First-principles data

According to r2SCAN+rVV10, the reaction Si3H8 → SiH(SiH3)2* + H* on a-Al2O3 (7.2 OH/nm²) (1.11 nm² supercell) (remark: one patch of a glass that a learned potential made; the slab has a lower form) has a Si-O distance at the transition state (a bond that the reaction forms) of 1.73 Å, a H-Al distance at the transition state (a bond that the reaction forms) of 1.71 Å, a Si-H distance at the transition state (a bond that the reaction breaks) of 2.05 Å and a lower bound on the transition state's imaginary frequency of 67 cm-1.
At the transition-state theory on r2SCAN+rVV10 level, the reaction O-H* + HfBr4 → O-HfBr3* + HBr (first ligand exchange) on hydroxylated (101) surface of α-cristobalite SiO2, 4.9 OH nm⁻², all single silanols (1.63 nm² surface cell) (remark: this method missed its lab check on barriers; a lower path may exist) shows a log10 of the rate constant of crossing the barrier in s⁻¹ (from the adsorbed state, 400 °C) of 8.0.
According to harmonic transition-state theory on rev-vdW-DF2, the elementary step SiH4* → SiH3* + H* on Br-covered Mo(110) with 3.6 preadsorbed Br atoms per nm² (surface cell area 1.12 nm²) (remark: this method missed its lab check on clean surfaces' barriers; an adsorbed state may be short-lived; it may split as it lands) has a log10 of the forward rate constant in s⁻¹ (200 °C) of 12.4, a log10 of the forward rate constant in s⁻¹ (300 °C) of 12.5 and a log10 of the forward rate constant in s⁻¹ (400 °C) of 12.5.
According to PBEsol on r2SCAN geometries, a cobalt-for-zirconium substitution (CoZr) in hexagonal ZrB2 (space group P6/mmm) (remark: not checked against measurements; may not be converged with the cell's size) has a solution energy (against bulk Co and bulk Zr) of 4.90 eV.
At the r²SCAN level, an In atom (neighbours O at 2.17, 2.19, 2.20, 2.21, 2.23 and 2.32 Å; nearest metal Zn at 3.09 Å; 6.02 Å from the defect) at an O vacancy (charge +1; the missing O was bonded to 1 In and 3 Zn; nearest metals In at 2.2 Å, Zn at 2.4 Å, Zn at 2.5 Å, Zn at 2.6 Å and Zn at 3.3 Å) in amorphous In-Zn oxide (In:Zn = 1:2) (remark: not checked against measurements; a learned potential made the glass; the structure isn't a minimum in HSE06; it may ionize in a larger cell; this method's Ga and In couplings were 30 to 70% too small in two measured radicals; the isotropic part lacks core polarization; this form is never the stable one in HSE06) shows an isotropic ¹¹⁵In hyperfine coupling of 29.3 MHz, a principal ¹¹⁵In hyperfine value (smallest in size) of 28.1 MHz, a principal ¹¹⁵In hyperfine value (middle in size) of 28.2 MHz and a principal ¹¹⁵In hyperfine value (largest in size) of 31.6 MHz.
According to PBEsol + Landauer transport, the (11-24)[1-100] symmetric tilt grain boundary in hcp Os (remark: the same calculation in r2SCAN missed its lab check) has a specific resistance of 1.15 fΩ m², a mean electron reflection probability of 63.0 % and a Landauer conductance per area of 0.5473 ×10¹⁵ S/m².
At the r2SCAN+rVV10 level, the reaction O-H* + O-Hf(OMe)3* → (O)2Hf(OMe)2* + MeOH (later ligand exchange; following O-H* + Hf(OMe)4 → O-Hf(OMe)3* + MeOH; the grafted Hf is bonded to two O of the surface) on monoclinic HfO2(-111) with hydroxyl coverages of 2.3 OH/nm² (terminal) and 2.3 OH/nm² (bridging) (1.31 nm² surface cell) shows a Bader charge of the reacting H atom at the transition state of 0.65 e and a Bader charge of the reacting Hf atom at the transition state of 2.58 e.
At the HSE06 on r2SCAN geometries level, a Zn atom (bonded to 4 O; 3.75 Å from the defect) at interstitial H (charge +1; as a hydroxyl; nearest metals Zn at 2.3 Å, Ga at 2.5 Å, In at 2.7 Å, Zn at 2.8 Å and Ga at 3.0 Å) in a-InGaZnO (In:Ga:Zn = 1:2:1) (remark: such values missed their lab check; a learned potential made the glass; includes a lasting rearrangement of the glass) shows a quadrupole coupling C_Q of ⁶⁷Zn of 18.9 MHz.
At the HSE06 level, a technetium atom occupying a gallium lattice site in InGaZnO4 (IGZO) (space group P2/m) (Ga and Zn ordered in rows, charge +3, spin 1/2, about Cs symmetry, nucleus: O with 1 Tc at 1.78 Å and 2 Zn at 2.12 Å, 1.78 Å from the atom with the most spin) shows an isotropic ¹⁷O hyperfine coupling a of -11.3 MHz, an axial ¹⁷O hyperfine coupling b (A∥ = a + 2b) of -24.8 MHz, a quadrupole coupling eQVzz/h of ¹⁷O of 5.97 MHz, a field-gradient asymmetry η of 0.58, a net spin on the atom (in its Voronoi cell) of 0.132 electrons and a net s spin on the atom (in its PAW sphere) of 0.002 electrons.
At the LAK on r2SCAN geometries level, an O atom (bonded to 1 In and 2 Zn; 3.35 Å from the defect) at interstitial H (charge -1; as a hydroxyl; nearest metals Zn at 2.5 Å, In at 2.6 Å, Zn at 2.6 Å, Zn at 2.9 Å and Zn at 3.0 Å) in a-InGaZnO (In:Ga:Zn = 1:1:2) (remark: such values missed their lab check; a learned potential made the glass; it may ionize in a larger cell; metals trap two of the electrons, and in HSE06 such forms are almost never as stable as charge +1; includes a lasting rearrangement of the glass) shows a quadrupole coupling C_Q of ¹⁷O of -3.18 MHz.
At the harmonic transition-state theory on optB88-vdW//rev-vdW-DF2 level, CH2CHCH(CH2)O(ads) → CH2CHCHCH2(ads) + O(ads) on the Ir(111) surface (remark: the same calculation in rev-vdW-DF2 missed its lab check on barriers) shows a log10 of the forward rate constant in s⁻¹ (200 °C) of 2.8, a log10 of the forward rate constant in s⁻¹ (300 °C) of 4.7, a log10 of the forward rate constant in s⁻¹ (400 °C) of 6.0 and a log10 of the backward rate constant in s⁻¹ (300 °C, per site at unit coverages) of 0.7.
According to RPBE//rev-vdW-DF2, CHCHCHCHCHCO(ads) → CCHCHCHCHCO(ads) + H(ads) on the Rh(111) surface has an activation barrier from the adsorbed reactant of 0.37 eV.
According to PBEsol, NiAl (space group Pm-3m) (in shear on (110) along [1-11], other stresses relaxed) has a true shear stress (at 1.4% shear strain) of 0.71 GPa, a true shear stress (at 3.5% shear strain) of 1.73 GPa, a true shear stress (at 7% shear strain) of 3.25 GPa, a true shear stress (at 10.5% shear strain) of 4.54 GPa, a true shear stress (at 14% shear strain) of 5.68 GPa and a true shear stress (at 17.5% shear strain) of 6.62 GPa.
At the r²SCAN level, a-In-Ga-Zn-O (In:Ga:Zn = 3:1:1) containing an H_i defect (S8 (168-atom structural model)) (remark: a learned potential made the glass; the activation energy is too high, to judge by measurements) shows a long-range migration barrier from the deepest site (charge +1) of 1.51 eV.
At the PBE0-D3(BJ) level, gaseous LaCp2H shows a shortest La-C distance (centre to ligand) of 2.752 Å, a longest La-C distance (centre to ligand) of 2.805 Å, a La-H distance (centre to ligand) of 2.107 Å, an intrinsic atomic orbital charge on the central La of 1.01 e and a Bader charge on the central La of 1.82 e.
At the LDA on PBEsol geometries level, a random distribution of interstitial nitrogen in orthorhombic TiSi2 (space group Fddd) (concentration of 2.9 per 100 host sites) shows a density of states at the Fermi level of 0.35 states/(eV atom).
According to B2GP-PLYP-D3(BJ)//ωB97X-D3(BJ), gaseous IrF3 (name: iridium trifluoride) (remark: not checked against measurements; a ground state's spin is unsure) has an adiabatic ionization energy of 10.74 eV, an adiabatic electron affinity of 2.95 eV and an anion vertical detachment energy of 3.43 eV.
According to HSE06-D3(BJ)//r2SCAN+rVV10, the reaction SiF4(g) → SiF3* + F* (dissociative adsorption; the two halves go to the two atoms of one dimer) at whichever two nearby dimer atoms give the lowest path (bare Si and bare Si) on clean Si(001)-2x1 (2.36 nm² surface cell) (remark: r2SCAN+rVV10 missed its lab check on barriers) has an activation barrier (from the adsorbed state) of 0.46 eV, a transition-state energy (relative to the separated reactants) of 0.09 eV, a reverse barrier of 1.94 eV and an overall barrier (largest rise from any state to a later one) of 0.46 eV.
At the r²SCAN level, an O vacancy near the interface of amorphous HfO2 on amorphous In3GaZn2O8 (4.4 Å into the amorphous HfO2 from interface 1, at a site bonded to 3 Hf) (remark: one site in one model; shallow levels aren't counted; the defect moves or rebonds away from this site; a lower structure may be missing) shows a stable charge across the gap of amorphous In3GaZn2O8 of 2 e.
According to r2SCAN molecular dynamics, one impact of a neutral 25 eV Ar atom on NH2- and NH-containing a-Si3N4 in a rearranged atomic configuration (incident along the normal, on a line that passes 1.12 Å from N 4.2 Å below the top and 0.41 Å from Si 5.2 Å below the top, slab at 0 K) (remark: not checked against measurements; one trajectory, not a mean; a learned potential made the glass) has an exit angle of the reflected Ar (from the normal) of 15 degrees and a scattering angle of the reflected Ar (from its incident direction) of 165 degrees.
According to LC-ωPBE, an N DB with two Si back bonds near the Si3N4/Al0.25Ga0.75N interfaces on the polar faces (3.3 Å into the amorphous Si3N4 from interface 2, the N face, (000-1), of Al0.25Ga0.75N against Si3N4, total charge 0, reaction: N• + H2 → N-H + H) (remark: one path at one site in one model; the released atom ends up bonded, not free; an end point may not be fully relaxed; not checked against measurements) has a reaction energy from separated reactants to separated products of -0.04 eV.
At the PBE0-D3(BJ) level, the gas-phase reaction Ir(MeCp)(C2H4)2 → Ir(MeCp)(C2H4) + C2H4 shows a shortest Ir-C distance to the leaving ligand in the reactant of 2.100 Å, a longest Ir-C distance to the leaving ligand in the reactant of 2.106 Å, a total Wiberg-Mayer bond order to the leaving ligand of 1.17, a Bader charge on the leaving ligand in the reactant of -0.21 e and an electronic dissociation energy to unrelaxed fragments of 346 kJ/mol.
At the r2SCAN on r2SCAN+rVV10 geometries level, a C atom (bonded to 2 H, N and C; one of 2 alike) of intact adsorbed SiMe3(NEt2) on Ru(0001) slab with an ordered (2×2) overlayer of O adatoms in threefold hcp positions (¼ monolayer) (adsorbed at a surface density of 0.99 × 10¹⁴ per cm²) shows a Bader charge of C (ground state) of 0.41 e, a Bader charge of C (with the core hole, counting its charge) of -0.74 e, an adsorbate's gain of Bader electrons with the core hole (which overstates the charge transfer) of 0.31 and a range of the initial-state C 1s shifts over the like atoms (highest less lowest) of 0.21 eV.
At the HSE06-D3(BJ)//r2SCAN+rVV10 level, the reaction ZnCl2* → ZnCl2(g) at the added Zn atom (originally bonded to 5 F) on ZnF2(110) with one added ZnF2 unit (1.65 nm² cell) (remark: not checked against measurements) shows a desorption energy of the etch product of 1.68 eV.